Computed values

We ran HSE06 on Pb3SnS4 (space group C2/c) and found that its calculated bandgap energy is 0.5 eV.
When K3AlF6 (space group Fm-3m) (+2% biaxial strain in the (001) plane) is calculated with HSEsol, the calculated bandgap energy is 8.2 eV.